When Y3Cu2Ag (space group P4/mmm, No. 123) is calculated with r2SCAN, the average QTAIM atomic volume of Y is 16.9 Å^3, the average QTAIM atomic volume of Cu is 25.4 Å^3 and the average QTAIM atomic volume of Ag is 29.1 Å^3. We ran r2SCAN on ScTiCuGa (space group F-43m) and found that its ε_2^inter(0.5 eV) is 80, its ε_2^inter(0.75 eV) is 38, its ε_2^inter(1 eV) is 30, its ε_2^inter(1.25 eV) is 28, its ε_2^inter(1.5 eV) is 26 and its ε_2^inter(2 eV) is 12. When GaTeBr (space group Cmc21) is calculated with r2SCAN+rVV10, the conduction-band effective mass along a is 0.23 m0, the electron effective mass along [001] is 0.56 m0 and the electron effective mass along b is 2.6 m0. When UHSI (space group R3m) is calculated with HSE06, the calculated direct gap E_g^dir is 2.67 eV. We ran HSE06 on RuHBr4 (space group C2/c) and found that its size of the largest magnetic moment inside any ruthenium atomic sphere is 0.77 Bohr magnetons. We ran r2SCAN+rVV10 on NbW3Te6Se2 (space group Pmm2, No. 25) and found that its volume-normalized absorption cross section of a small nanosphere in water (400–700 nm) is 6.5 μm²/μm³ and its volume-normalized absorption cross section of a small nanosphere in water (700–1350 nm) is 0.72 μm²/μm³. We ran r2SCAN+U+rVV10 on Ag3CrCl8 (space group C222, No. 21) and found that its Ag 4d electron count per atom (filled states) is 9.6, its silver 4d band centre (filled states only, Fermi level at zero) is -3.00 eV, its Cr 3d electron count per atom (filled states) is 4.4, its chromium 3d band centre (filled states only, Fermi level at zero) is -2.92 eV, its Cl 3p electron count per atom (filled states) is 5.4 and its chlorine 3p band centre (filled states only, Fermi level at zero) is -2.85 eV. When La8Y2Mg (space group C2/m) is calculated with r2SCAN, the formation enthalpy is 0.04 eV atom⁻¹.